DFT results

baddeleyite-type hafnium oxide, Sn-C pair (SnHf–CO), charge -1, spin 1/2, on the O site with 4 Hf at a mean 2.20 Å, about C1 symmetry, nucleus: Hf with 6 O at 2.05 to 2.28 Å and 1 C at 2.31 Å, 2.31 Å from the atom with the most spin
functional: DFT-HSE06
remark: this charge is never the stable one; the isotropic part lacks core polarization
isotropic hyperfine coupling constant of ¹⁷⁷Hf: 109 MHz
¹⁷⁷Hf anisotropic hyperfine parameter b (A∥ = a + 2b): 14.9 MHz